Calculated properties

We ran GGA-PBEsol on USn3 (space group P4/mmm) (+1.5% biaxial strain in the (110) plane) and found that its lattice constant a is 4.574 Å, its lattice constant c is 4.610 Å, its density is 10.23 g/cm³, its mean distance to the nearest neighbour is 3.196 Å, its shortest distance from Sn to its first shell of neighbours is 3.196 Å and its longest distance from Sn to its first shell of neighbours is 3.272 Å. When unstrained USn3 (Pm-3m) is measured, the density is 10 g/cm³ (X-ray diffraction).
When C8H2F4S4 (space group C2/m) (4.5 GPa) is calculated with r2SCAN+D3(BJ), the mean electron effective mass is 1.84 electron masses.